First-principles data

amorphous InGaZnO4 of low density (5.24 g/cm³), O atom (bonded to 2 In and 1 Ga at 1.82 to 2.13 Å), defect-free, quenched sample 7 / LAK on r2SCAN geometries (remark: such values missed their lab check; a learned potential made the glass) / quadrupole coupling C_Q of ¹⁷O 4.05 MHz
amorphous In-Ga-Zn oxide (In:Ga:Zn = 1:2:1), O atom (bonded to 2 In, 1 Ga and 1 Zn; 2.95 Å from the defect) at interstitial H (charge -1; as H on metal; nearest metals Zn at 1.7 Å, Ga at 1.9 Å, Zn at 2.6 Å, Ga at 2.9 Å and In at 3.0 Å) / r²SCAN (remark: such values missed their lab check; a learned potential made the glass; usually not the lowest form at this charge; includes a lasting rearrangement of the glass) / quadrupole coupling C_Q of ¹⁷O 2.96 MHz / field-gradient asymmetry η 0.46
amorphous In-Ga-Zn oxide (In:Ga:Zn = 2:1:1), O atom (bonded to 1 In, 1 Ga and 2 Zn; 2.82 Å from the defect) at interstitial H (charge -1; as a hydroxyl; nearest metals Zn at 2.5 Å, Zn at 2.6 Å, Ga at 2.7 Å, In at 2.8 Å and Ga at 3.0 Å) / HSE06 on r2SCAN geometries (remark: such values missed their lab check; a learned potential made the glass; the structure isn't a minimum in HSE06; metals trap two of the electrons, and in HSE06 such forms are almost never as stable as charge +1; includes a lasting rearrangement of the glass) / quadrupole coupling C_Q of ¹⁷O 3.22 MHz
a-InGaZnO (In:Ga:Zn = 4:2:3), O atom (bonded to 2 In and 1 Zn; 3.03 Å from the defect) at an O vacancy (charge 0; the missing O was bonded to 1 In, 1 Ga and 1 Zn; nearest metals Ga at 1.6 Å, Zn at 1.7 Å, In at 2.3 Å, In at 3.0 Å and Zn at 3.1 Å) / HSE06 on r2SCAN geometries (remark: such values missed their lab check; a learned potential made the glass) / quadrupole coupling C_Q of ¹⁷O 5.39 MHz